{"formula": "calcium orthostannate", "sg": "No. 55", "xc": "HSEsol", "theoretical band gap [eV]": 4.58, "experiment": "band gap = 5.05 eV"}
{"formula": "Cu₃HfLiTe₄", "sg": "No. 215", "xc": "r2SCAN", "net magnetic moment [μB/atom]": 0.00}
{"formula": "In3Se4S", "sg": "P1", "xc": "r2SCAN+rVV10", "formation energy [eV/atom]": -0.56}
{"formula": "Ru₂TiV₂", "sg": "No. 139", "xc": "r2SCAN", "formation energy [eV/atom]": -0.52}
{"formula": "barium antimonate", "sg": "No. 162", "xc": "r2SCAN for the defects, against the other code's G0W0 band edges", "n-type doping limit below G0W0's conduction-band bottom [eV]": -0.62}
{"formula": "Ca2YAgHg2O6", "sg": "P21/m", "xc": "r2SCAN", "volume [Å³/atom]": 17.0}
{"formula": "(0001)-oriented C₁₂Cs₄O₆Zr₁₅ surface", "sg": "No. 147", "xc": "r2SCAN+rVV10", "work function [eV]": 1.91}
{"formula": "AgO₆V₂", "sg": "No. 2", "xc": "r2SCAN+U", "bulk modulus [GPa]": 100}
{"formula": "Cu2SiTe3", "sg": "Imm2", "xc": "HSE06", "theoretical band gap [eV]": 0.05}
{"formula": "O₇Sn₂Ta₂", "sg": "No. 1", "xc": "r2SCAN+rVV10", "formation energy [eV/atom]": -2.50}
{"formula": "Ba4Hf3O9F2", "sg": "P4/nmm", "xc": "r2SCAN+rVV10", "net magnetic moment [μB/atom]": 0.00}
{"formula": "CoIr₃Li₅", "sg": "No. 189", "xc": "r2SCAN", "volume [Å³/atom]": 11.8}
{"formula": "BiRhTi4Sn14O40", "sg": "P-1", "xc": "r2SCANh", "formation energy [eV/atom]": -2.04}
{"formula": "Mn5Ga2B2", "sg": "Cmce", "case": "(100) surface", "xc": "r2SCAN", "work function [eV]": 4.58}
{"formula": "(0001)-oriented AgCr₂Se₄ surface", "sg": "No. 166", "xc": "r2SCAN", "work function [eV]": 4.74}
{"formula": "HoNaO₂", "sg": "No. 166", "xc": "HSE06", "remark": "4f levels left out", "theoretical least direct gap [eV]": 5.87}
{"formula": "Ag₃Al₄C₂Ta₄", "sg": "No. 164", "xc": "r2SCAN", "formation energy [eV/atom]": -0.37}
{"formula": "PSeSi", "sg": "No. 5", "xc": "r2SCAN+rVV10", "volume [Å³/atom]": 23.8}
{"formula": "Ni2N", "sg": "P4/mmm", "xc": "r2SCAN", "net magnetic moment [μB/atom]": 0.00}
{"formula": "K₂Sc₆Se₉", "sg": "No. 162", "xc": "r2SCAN", "bulk modulus [GPa]": 43}
{"formula": "GeK₂P₂", "sg": "No. 72", "xc": "r2SCAN+rVV10", "net magnetic moment [μB/atom]": 0.00}
{"formula": "Ba11Bi4Te5", "sg": "Cc", "xc": "r2SCAN+rVV10", "formation energy [eV/atom]": -1.62}
{"formula": "Ba4TiBi4", "sg": "P-421c", "xc": "r2SCAN+rVV10", "net magnetic moment [μB/atom]": 0.00}
{"formula": "2H delafossite CuO₂Y", "xc": "r2SCAN", "density [g/cm³]": 5.00, "energy above competing phases [meV/atom]": 20, "cohesive energy [eV/atom]": 6.02}
{"formula": "K2MgSiS4", "sg": "P42/mcm", "xc": "HSE06", "theoretical least direct gap [eV]": 3.28}
{"formula": "Mg3MoO6", "sg": "R-3", "xc": "HSEsol", "theoretical band gap [eV]": 3.98}
{"formula": "AlSb₃Ti₅", "sg": "No. 63", "case": "Oᵢ center", "xc": "r2SCAN", "binding energy of one added O atom [eV]": 3.62, "volume that one added O atom takes up [Å³]": 10.4, "change of the cell's net moment with one O atom added [μB]": 0.00}
{"formula": "SbSi6N7", "sg": "P31c", "case": "element: Si", "xc": "r2SCAN-L", "mean shielding of ²⁹Si [ppm]": 352}
{"formula": "ordered Hf₀.₇₅Zr₀.₂₅O₂", "sg": "No. 1", "xc": "r2SCAN", "bulk modulus [GPa]": 202}
{"formula": "TlAsF6", "sg": "R-3m", "xc": "r2SCAN", "net magnetic moment [μB/atom]": 0.00}
{"formula": "Cd₃Cs₂Te₄", "sg": "No. 72", "xc": "r2SCAN+rVV10", "formation energy [eV/atom]": -0.87}
{"formula": "BiLi₇S₂", "sg": "No. 12", "xc": "r2SCAN+rVV10", "formation energy [eV/atom]": -1.08}